Simulation summary

model of the native oxide film on cobalt, wurtzite CoO(0001) with bridging OH at a surface density of 5.7 nm⁻², MoO2Cl2 adsorbed on a full inhibitor layer of acetic acid (bound by AcOH + OH* → C2H3O2* + H2O; 5.7 per nm²), 1.40 nm² supercell; r²SCAN+rVV10 (remark: its electronic state is in doubt); shortest distance from the molecule's O to an inhibitor's H: 2.48 Å; height of the precursor Mo atom above the topmost heavy atom of the undisturbed layer: 3.0 Å; q_Bader of the adsorbed molecule: -0.18 e
bare TiN(100), tricarbonyl(2,3-dimethylbutadiene)ruthenium adsorbed on a full inhibitor layer of pyridine (bound by pyridine → C5H4N* + ½ H2; 4.5 per nm²), less one molecule per cell,, 1.78 nm² cell; r²SCAN+rVV10 (remark: its electronic state is in doubt); shortest distance from the molecule's O to an inhibitor's H: 2.52 Å; height of the precursor Ru atom above the topmost heavy atom of the undisturbed layer: 2.9 Å; q_Bader of the adsorbed molecule: -0.02 e
bare W(110), Mo(CO)6 adsorbed on a full inhibitor layer of butyltrihydroxysilane (bound by Si(nBu)(OH)3 → SiC4H11O3* + ½ H2; 5.4 per nm²), less one molecule per cell,, 1.48 nm² cell; r²SCAN+rVV10 (remark: the reference layer relaxed to a lower form); shortest distance from the molecule's O to an inhibitor's H: 2.30 Å; height of the precursor Mo atom above the topmost heavy atom of the undisturbed layer: 1.8 Å; q_Bader of the adsorbed molecule: -0.14 e
clean (0001) surface of ruthenium, RuO4 adsorbed on a full inhibitor layer of butylphosphonic acid (bound by BuPO3H2 → PC4H10O3* + ½ H2; 5.7 per nm²), less one molecule per cell,, 1.57 nm² supercell; r²SCAN+rVV10 (remark: it binds more strongly between the inhibitors; the adsorbed precursor is ionized, so this holds only at about one per cell; the reference layer relaxed to a lower form); shortest distance from the molecule's O to an inhibitor's H: 2.32 Å; height of the precursor Ru atom above the topmost heavy atom of the undisturbed layer: -0.3 Å; q_Bader of the adsorbed molecule: -0.65 e